With HSE06 on r2SCAN+rVV10 geometries, we obtain for a free-standing (001) film of 6 cation layers cut from monoclinic (P21/c) ZrO2 (1×2 cell, bare) (remark: not checked against measurements; the k-mesh can miss a band edge) an ionisation energy I (mean of top and bottom faces) of 8.67 eV, a depth of the conduction band minimum below the vacuum level, averaged over both faces of 3.25 eV and a calculated energy band gap (counting any surface states) of 5.4 eV.
Calculations on the band of the O-H stretch of hydrogen-bonded OH bonded to Ge (one mode per cell) at the reacting site after the step O-H* + Hf(NEtMe)4 → O-Hf(NEtMe)3* + HNEtMe on Ge(100)-(2×1), with one OH and one H on each dimer, and every OH on the same side of the row (1.3 nm² cell) with r2SCAN+rVV10 (remark: the product may have lower forms) yield a vibrational frequency in the harmonic approximation of 3241 cm^-1 and a harmonic wavenumber after deuteration (H → D) of 2366 cm^-1.